Calculated properties

| formula | system | functional | remark | ΔG at 25 °C from the lower to the upper of the two points defining the ωB97M-V barrier [kJ/mol] |
|---|---|---|---|---|
| OH⁻-mediated Hf–O bond cleavage in Hf(OH)3–OAl(OH)2(H2O) in water, a cluster model of doped or mixed HfO2 | 3 additional explicit water molecules, 1 M etchant, hydrolysis | B3LYP-D4/C-PCM | this method missed its lab check; the metal has fewer neighbors than in many solids, so may react far more easily than its film; the metal may hold too few waters; ωB97M-V's barriers on metals are below measured ones; forms with a further bridge, which can be much lower, were left out | 50.7 |
| OH⁻-mediated Ge–O bond scission in the GeO model cluster Ge(OH)-OGeOH in water | associative attack at 1 molar etchant, with 3 more water molecules included explicitly | B3LYP-D4/C-PCM | this method missed its lab check | 70.7 |
| the aqueous cleavage of the Si-O bond of Si(OH)2F-OSi(OH)3 (a cluster model of SiO2) by HF | no further explicit waters, etchant at 1 mol/L, associative path | B3LYP-D4/C-PCM | this method missed its lab check | 105.7 |
| wet-etch step in which H3PO4 in water breaks the Sc-N bond of the ScN cluster model Sc(OH)2(H2O)-NHSc(OH)2(H2O) | explicit solvation by 3 further H2O, 1 mol dm⁻³ etchant, mechanism in which the metal first coordinates the new ligand | B3LYP-D4/C-PCM | this method missed its lab check; the metal has fewer neighbors than in many solids, so may react far more easily than its film; the metal may hold too few waters; ωB97M-V's barriers on metals are below measured ones; forms with a further bridge, which can be much lower, were left out | 66.7 |
| the aqueous cleavage of the Mo-O bond of MoO2(OH)-OMoO2OH (a cluster model of MoO3) by H2SO4 | 3 further explicit waters, etchant at 1 mol/L, its parts already together, a path on which the metal first binds the new group | B3LYP-D4/C-PCM | this method missed its lab check; the metal has fewer neighbors than in many solids, so may react far more easily than its film; the metal may hold too few waters; ωB97M-V's barriers on metals are below measured ones; forms with a further bridge, which can be much lower, were left out | 41.6 |
| aqueous NH3-assisted H2O2 oxidation of the Ge-H bond of Ge(SiH3)3-H, a cluster model for SiGe | microsolvated by 3 additional waters, 1 M etchant with its components preassociated, oxidation in a single step | B3LYP-D4/C-PCM | this method missed its lab check; B3LYP-D4 and ωB97M-V disagree, so the saddle may be misplaced; ωB97M-V's barriers for Ge and SiGe are far above those from measured etch rates | 115.2 |
| H3O⁺-mediated Si–N bond hydrolysis in SiF3–NHSi(CH3)3 (SiCN cluster model) in aqueous solution | associative attack at 1 molar etchant, with 3 more water molecules included explicitly | B3LYP-D4/C-PCM | this method missed its lab check; probably too high, as the hydronium must stay beside the bond; ωB97M-V's Si-N barriers are far below those from measured etch rates | 50.9 |
| oxidation of the germanium model compound Ge(GeH3)(OH)F–GeH3 at its Ge–Ge bond with AcOOH in water | microsolvated by 3 additional H2O, c(etchant) = 1 mol/L, oxidation in multiple steps | B3LYP-D4/C-PCM | this method missed its lab check; B3LYP-D4 and ωB97M-V disagree, so the saddle may be misplaced; ωB97M-V's barriers for Ge and SiGe are far above those from measured etch rates | 73.4 |
| the aqueous oxidation of the Ge-Ge bond of GeH(GeH3)(OH)-GeH3 (a cluster model of germanium) by peracetic acid with HF | 3 further explicit waters, etchant at 1 mol/L, its parts already together, multistep oxidation | B3LYP-D4/C-PCM | this method missed its lab check; B3LYP-D4 and ωB97M-V disagree, so the saddle may be misplaced; ωB97M-V's barriers for Ge and SiGe are far above those from measured etch rates | 75.6 |
| Hf-O bond breaking by aqueous HF/H3O⁺ etchant in the Hf(OSiH3)2(OH)-OSiH3 cluster model of Hf silicate | 1 M pre-complexed etchant, +3 explicit H2O, new metal-ligand bond forms first | B3LYP-D4/C-PCM | this method missed its lab check; the metal has fewer neighbors than in many solids, so may react far more easily than its film; the metal may hold too few waters; ωB97M-V's barriers on metals are below measured ones; forms with a further bridge, which can be much lower, were left out | 43.2 |
| aqueous hydrolytic cleavage of Si-N in SiF2-NH within the SiF2NH(SiH2NH)3 ring, a model for silicon nitride | extra explicit H2O: 3, medium: pure water, mechanism: associative | B3LYP-D4/C-PCM | this method missed its lab check; ωB97M-V's Si-N barriers are far below those from measured etch rates | 43.5 |
| OH⁻-mediated Sc–O bond scission in the Sc2O3 model cluster ScCl2(H2O)-OSc(OH)2(H2O) in water | 3 additional explicit water molecules, 1 M etchant, hydrolysis | B3LYP-D4/C-PCM | this method missed its lab check; the metal has fewer neighbors than in many solids, so may react far more easily than its film; the metal may hold too few waters; ωB97M-V's barriers on metals are below measured ones; forms with a further bridge, which can be much lower, were left out | 46.3 |
| wet-etch step in which HF in water breaks the Si-N bond of the SiCN cluster model SiF3-NHSi(CH3)3 | associative attack at 1 molar etchant, with 3 more water molecules included explicitly | B3LYP-D4/C-PCM | this method missed its lab check; ωB97M-V's Si-N barriers are far below those from measured etch rates | 65.3 |
| Sn-O bond-breaking step in wet etching of SnO (modeled by the Sn(OH)-OSnOH cluster) by liquid water | hydrolysis in pure water, 3 additional explicit water molecules | B3LYP-D4/C-PCM | this method missed its lab check; rough, as its top isn't a saddle; the metal has fewer neighbors than in many solids, so may react far more easily than its film; the metal may hold too few waters; ωB97M-V's barriers on metals are below measured ones; forms with a further bridge, which can be much lower, were left out | 25.6 |
| attack of HF2⁻, accompanied by NH4⁺, that cleaves the Si–O bond of Si(OSiH3)(OH)F-OSiH3 (a molecular model of SiO2) in water | reactants plus 3 explicit H2O, preformed etchant complex conc. 1 M, associative mechanism | B3LYP-D4/C-PCM | this method missed its lab check | 49.3 |
| Si-O bond hydrolysis of SiF3-OH with H3PO4 assistance in aqueous medium | associative attack at 1 molar etchant, with 3 more water molecules included explicitly | B3LYP-D4/C-PCM | this method missed its lab check | 29.3 |
| the aqueous cleavage of the Sn-O bond of Sn(OH)3-OSn(OH)3 (a cluster model of SnO2) by H3PO4 | no further explicit waters, etchant at 1 mol/L, a path on which the metal first binds the new group | B3LYP-D4/C-PCM | this method missed its lab check; the metal has fewer neighbors than in many solids, so may react far more easily than its film; the metal may hold too few waters; ωB97M-V's barriers on metals are below measured ones; forms with a further bridge, which can be much lower, were left out | 43.3 |
| the aqueous oxidation of the Si-Si bond of Si(OH)3-SiH2F (a cluster model of silicon) by HO2⁻ | 3 further explicit waters, etchant at 1 mol/L, multistep oxidation | B3LYP-D4/C-PCM | this method missed its lab check | 29.3 |
| Al-N bond-breaking step in wet etching of AlN (modeled by the Al(OH)2(H2O)-NHAl(OH)2(H2O) cluster) by liquid water | hydrolysis in pure water, 3 additional explicit water molecules | B3LYP-D4/C-PCM | this method missed its lab check; the metal has fewer neighbors than in many solids, so may react far more easily than its film; the metal may hold too few waters; ωB97M-V's barriers on metals are below measured ones; forms with a further bridge, which can be much lower, were left out | 50.8 |
| rupture of the B–O bond of B(OH)2-OSi(OH)3 (a molecular model of borosilicate glass) by the HF2⁻ anion in water | associative attack at 1 molar etchant, with 4 more water molecules included explicitly | B3LYP-D4/C-PCM | this method missed its lab check | 25.1 |
| the aqueous oxidation of the Si-Si bond of Si(OH)F-Si on an edge of a ten-atom cage cut from silicon and capped with H, as on a (100) face (a cluster model of silicon) by H2O2 with NH3 | 3 further explicit waters, etchant at 1 mol/L, its parts already together, multistep oxidation | B3LYP-D4/C-PCM | this method missed its lab check; a lower path may exist | 46.8 |
| the aqueous cleavage of the Ge-Ge bond of Ge(GeH3)2(OH)-GeH3 (a cluster model of germanium) by HF2⁻ with NH4⁺ | 3 further explicit waters, etchant at 1 mol/L, its parts already together, direct path with no adduct | B3LYP-D4/C-PCM | this method missed its lab check; ωB97M-V's barriers for Ge and SiGe are far above those from measured etch rates | 139.7 |